Na2TiO3 [C2/c] / PBEsol / ΔEf -2.47 eV atom⁻¹; vs experimental value: Na2TiO3 (cubic, Fm-3m): formation enthalpy = -1552.7 kJ/mol (298 K)
monoclinic ordered Ta0.5Nb0.5P [Pc, #7] / PBE (remark: doubtful: it includes the strain energy of another functional's geometry) / ΔEf -1.00 eV atom⁻¹
monoclinic Ge3Sn2SiN8 [Pm, #6] / PBE / ΔEf 0.03 eV atom⁻¹
monoclinic PtPdCo2Si4 [Pm, #6] / PBE / ΔEf -0.59 eV atom⁻¹